Compound	Space group	Functional	Electronic permittivity by r2SCAN
trigonal LaThO2N	P3m1	DFT (r2SCAN)	5.62